First-principles data

Crystal & Symmetry & Method & Sunlight absorbed by an opaque piece [%] & Daylight through a 10 nm film [%] & Width of hyperbolic range [eV] & Mean interband ε2 from 800 to 2500 nm \\
\hline
Ce$_2$SnH$_2$ & I4/mmm, #139 & DFT-r2SCAN & 50 & 26 & 0.00 & 24 \\